Calculated properties

| Compound | Symmetry | Case | Method | Remark | Result |
|---|---|---|---|---|---|
| Ta5Te2 | I4/mmm | sheet, 2 layers | HSE12s | doubtful | vacuum work function 3.9 eV |
| LaAu4AgGa2 | R-3m | - | r2SCAN meta-GGA | - | cell parameter a 4.448 angstrom; c-axis length 28.12 angstrom |
| VHfTaC3(100) surface | I4mm | slab thickness = 6.3 Å | r2SCAN+rVV10 | - | electronic DOS in a window of about ±0.2 eV centered on the Fermi energy 0.537 states/eV per atom |
| Ti2TaBi(110) surface | P4/mmm | slab thickness = 4.9 Å | PBEsol+DMFT | - | largest long-lived d-shell local moment in the paramagnetic state 0.380 Bohr magnetons; highest instantaneous on-site magnetic moment of the d electrons 1.676 Bohr magnetons; mass enhancement m*/m 1.234 |
| Hf3RhCu2 | - | (110)-oriented film, slab thickness ca. 9 Å, Miller indices {110} in the underlying cubic lattice, Ni substitution at the outermost Cu positions | HSE06 hybrid DFT | - | electronic DOS in a window of about ±0.2 eV centered on the Fermi energy 0.503 states/eV per atom |
| La2CoPdC | P4/mmm | - | DFT (PBEsol) | - | C33 308.4 GPa; C44 15.34 GPa; Poisson's ratio (Hill) 0.341 |
| CaMgAg4In2 | C2/m | - | r2SCAN meta-GGA | - | electronic DOS in a window of about ±0.4 eV centered on the Fermi energy 0.324 states/eV per atom |
| Sr5Ag2In | Fmmm | - | r2SCAN meta-GGA | - | cell parameter a 12.14 angstrom; b lattice parameter 12.16 angstrom; c-axis length 15.92 angstrom |
| Zr2InN | - | (11-20)-oriented film, about 10 Å thick, orientation given in the ordered crystal's axes, with aluminum in place of the outermost indium | DFT (PBEsol) | - | nearest-neighbor distance averaged over all atoms 2.381 angstrom; vertical distance between the top and bottom atoms 7.989 angstrom; shortest interatomic distance between a substituted site and the remainder of the film 2.955 angstrom |
| NpOSe | P4/nmm | - | HISS | - | highest spin moment of any atom 2.803 Bohr magnetons |
| Y6Cu2Zn3Ag | I4mm | - | r2SCAN meta-GGA | doubtful: the k-mesh, or the interpolation on it, may be too coarse | formation energy referenced to the P4/mmm phases of Y3CuZn2 and Y3CuAg2 1.534 meV per atom |
| Cd2InAl3O8 | Cm | Ag substituting for Cd (site 2 of 2), 1 in 4 | TASK | - | computed HOMO-LUMO gap 0.432 eV |
| GdV2O4 | I4_1/amd | La_Gd defect, substitution level 1/4 | DFT (PBEsol) | not the ground state | substitutional energy 0.5 eV |
| TiV2(110) surface | I4/mmm | slab thickness = 4.3 Å | MEAM (force field) | - | E_surf 2.8 J m-2 |
| inverse Heusler Mn2CoSb(110) surface | - | slab thickness = 4.2 Å | DFT (PBEsol) | - | electronic DOS in a window of about ±0.2 eV centered on the Fermi energy 0.890 states/eV per atom; spin polarization P close to the Fermi level -15.78 %; highest spin moment of any atom 3.681 Bohr magnetons |
| Pt5AgZn4 | P4/mmm | neutral Ag_Pt defect (site 3 of 3), supercell size: 40 atoms | SOGGA | - | electronic DOS in a window of about ±0.4 eV centered on the Fermi energy 0.260 states/eV per atom |
| Ag2Al | P4/nmm | (100) surface, 8.6 Å film | EAM (force field) | - | E_surf 1.1 J m-2 |
| TaWMoCo9 | R3m | Zr_Ta defect, substitution level 1/4 | BEEF-vdW | - | electronic DOS in a window of about ±0.4 eV centered on the Fermi energy 1.012 states/eV per atom |
| Cs2MgCl4 | I4/mmm | (100) surface, 5.1 Å film | HSE06 hybrid DFT | - | valence band maximum below the vacuum level 6.7 eV |
| Pd4Au3In2 | C2/m | - | MVS | - | electronic DOS in a window of about ±0.2 eV centered on the Fermi energy 0.292 states/eV per atom |
| Hf3NbTi2C6 | C2/m | - | mTASK | - | electronic DOS in a window of about ±0.4 eV centered on the Fermi energy 0.157 states/eV per atom |
| CaLa2BSn | C2/m | - | r2SCAN meta-GGA | - | electronic DOS in a window of about ±0.4 eV centered on the Fermi energy 0.548 states/eV per atom |
| Pt3TeS4Se | - | neutral S vacancy (site 2 of 2) in a sheet, 36-atom cell, from the pure elements | r2SCAN+rVV10 | - | energy of formation 2.1 eV |
| In6SSe8 | Cm | - | r2SCAN meta-GGA | - | computed largest energy gap near the Fermi level 0.882 eV; computed HOMO-LUMO gap 0.882 eV |